First-principles data

Q: What does r2SCAN meta-GGA give for interstitial C next to interstitial H in diamond cubic Si (space group Fd-3m) (charge -1) (remark: such values missed their lab check; one k-point can split like atoms by about 0.3 eV; the frozen core may make Si's shifts 10 to 20% too large)?
A: The initial-state Si 2p BE shift vs. pristine bulk (one atom at 3.9 Å from the defect center, highest-valued of 3 distinct environments there) is -0.29 eV, the Si 2p XPS binding energy shift from the pristine host (initial-state approximation, one atom 4.5 Å away from the defect center) is -0.42 eV and the Si 2p XPS binding energy shift from the pristine host (initial-state approximation, one atom 5.2 Å away from the defect center) is -0.37 eV.